According to HSEsol, the complex formed by Sn replacing Hf and Sn replacing Hf (Sn(Hf)–Sn(Hf)) in baddeleyite-type HfO2 (lowest formation energy configuration for each q) (remark: not checked against measurements) has a trap level Et − Ev (+1/0) of 0.16 eV, a ∂(ε(+1/0) − E_VBM)/∂P of -1 meV/GPa and a shift per unit pressure of the (+1/0) trap depth measured from the conduction band edge, EC − ET of 12 meV/GPa.
According to DD-r2SCAN, interstitial H next to interstitial O in 4H-SiC (P63mc) (net spin 1 μB at charge 0 and 0 μB at charge -1, in a metastable form at charge 0) (remark: one charge is never the lowest (negative U)) has a trap level Et − Ev (0/−1) of 0.82 eV and a trap depth Ec − Et (0/−1) of 2.68 eV.
According to HSE06, the complex formed by N replacing O and an O-site vacancy (N(O)–V(O)) in zircon (ZrSiO4) (lowest formation energy configuration for each q) (remark: the spin is unsure; the pair may not be bound; its two charges lie on unlike sites or axes; not checked against measurements) has a trap level Et − Ev (−1/−3) of 6.33 eV, a ∂(ε(-1/-3) − E_VBM)/∂P of 21 meV/GPa and a shift per unit pressure of the (-1/-3) trap depth measured from the conduction band edge, EC − ET of 6 meV/GPa.
According to r2SCAN, the complex formed by Ge replacing Al and an Al-site vacancy (Ge(Al)–V(Al)) in sapphire (Al2O3) (lowest formation energy configuration for each q) (remark: the spin is unsure; not checked against measurements) has a trap level Et − Ev (0/−1) of 0.72 eV, a ∂(ε(0/-1) − E_VBM)/∂P of 2 meV/GPa and a shift per unit pressure of the (0/-1) trap depth measured from the conduction band edge, EC − ET of 48 meV/GPa.
At the r2SCAN with HSE06 band edges + a polaron self-interaction correction level, Li replacing Hf (Li(Hf)) in HfZrO4 (Cmmm, no. 65) (remark: the host's gap may be too narrow; the carriers probably lie mostly on the host's atoms) shows a trap level Et − Ev (−2/−3) of 1.09 eV and a trap depth Ec − Et (−2/−3) of 4.21 eV.